r2SCAN molecular dynamics predicts that one impact of a neutral 5 eV Cl atom on bare (100)-oriented TiN surface (incident along the normal, aimed at a point 0.1 Å from the highest Ti atom, on a line that passes 0.10 Å from Ti 0.2 Å below the top and 0.10 Å from N 2.2 Å below the top, slab at 0 K) (remark: not checked against measurements; one trajectory, not a mean) has a relaxed depth of the Cl that stays (below the host's highest atom, negative above it) of -2.4 Å and a number of the slab's bonds left broken (between the atoms that remain, after relaxing) of 0.00.